| Compound | Symmetry | System | Functional | Remark | Result |
|---|---|---|---|---|---|
| (001)-oriented LaPd$_{4}$Ge$_{2}$ surface | P4$_{2}$/mnm | 7.9 Å slab | r²SCAN | - | surface energy 1.44 J/m² |
| TaCo4Cu | F-43m | Au substituting for Cu, 1 in 4 | HSE06 | - | density of states within about 0.4 eV of the Fermi level 0.391 states/eV per atom; spin polarisation near the Fermi level -12.23 %; net spin moment of the cell 25.57 μB; largest spin moment on one atom 2.023 μB |
| MnAgAl2 | P4/mmm | - | r²SCAN | - | formation energy -0.19 eV per atom |
| ScTeSe4 | C2/m | sheet, 2 layers | r2SCAN+D3(BJ) | - | mean distance to the nearest neighbour 2.701 Å; height between the outermost atoms 9.204 Å; mean spacing of the layers 5.951 Å |
| La$_{3}$Pd$_{2}$CuAl$_{3}$ | P$\bar{6}$2m | - | PBEsol | - | elastic constant C33 154.3 GPa; elastic constant C44 52.28 GPa; Poisson's ratio (Hill average) 0.308; longitudinal speed of sound in a polycrystal 4.434 km/s; transverse speed of sound in a polycrystal 2.337 km/s; elastic Debye temperature 281.9 K |
| IrNiO$_{4}$ | - | (001) slab, ≈10-Å-thick layer with the outermost O substituted by N, indices in the ordered crystal's lattice basis | HSE06 | - | magnetic moment 0.17 μB per atom |
| SrPd$_{6}$Si$_{4}$ | P$\bar{6}$m2 | neutral O at an interstitial site (O$_\text{i}$), 33-atom cell, μ$_{i}$ = μ$_{i}$(pure element) | PBEsol | - | formation energy -1.89 eV |
| Ti$_{3}$Nb$_{2}$ | I4/mmm | - | PBEsol | - | volume 16.8 Å³ per atom |
| Cd$_{3}$Zn$_{3}$S$_{4}$Te$_{2}$ | P3m1 | Cl on the Te site (ClTe) (site 2 of 2), 1 of 8 replaced | rMS-RPBEl | doubtful: it includes the strain energy of another functional's geometry | substitution energy 0.66 eV |
| Pd$_{3}$Tl$_{2}$Se$_{2}$ | R$\bar{3}$m | - | LDA | doubtful: it includes the strain energy of another functional's geometry | formation energy -0.32 eV per atom |
| monoclinic VTe2 | C2/m | sheet, 1 layer | HSE06+D3(BJ) | - | computed band gap 0.00 eV |
| RhCo$_{3}$Ir$_{5}$ | Imm2 | - | v2-sregTM | - | density of states within about 0.4 eV of the Fermi level 1.217 states/eV per atom; spin polarisation near the Fermi level 5.63 %; largest spin moment on one atom 1.326 μB |